amorphous GeSe2, reaction Se-Se + CH3OH → Se-OCH3 + H-Se of one molecule with one Se-Se bond, at one 2.35 Å bond picked as typical, with the attacked Se bonded to 1 Se and 1 Ge, and the leaving Se to 1 Se and 1 Ge at an angle of 97° to the bond
functional: r2SCAN+rVV10
remark: a learned potential made the glass; includes a lasting rearrangement of the glass
ZPE correction to the energy of the unreacted molecule next to the bond (relative to the free gas and bare glass): 0.03 eV
ZPE correction to the TS energy (relative to the gas-phase molecule and the empty glass): -0.09 eV
zero-point vibrational energy correction to the reaction energy (isolated molecule and bare glass as reactants): -0.07 eV

porous organosilicate glass (SiCOH) with a CH3:Si ratio of 2:3 (Si27C18O45H54 model), reaction Si-O + CH3OH → Si-OCH3 + H-O of one molecule with one Si-O bond, at one 1.62 Å bond picked as typical, with the attacked Si bonded to 3 O and 1 C, and the leaving O to 2 Si at an angle of 150° to the bond
functional: r2SCAN+rVV10
remark: the glass is a bond-switching model
ZPE correction to the energy of the unreacted molecule next to the bond (relative to the free gas and bare glass): 0.03 eV
ZPE correction to the TS energy (relative to the gas-phase molecule and the empty glass): -0.05 eV
zero-point vibrational energy correction to the reaction energy (isolated molecule and bare glass as reactants): 0.05 eV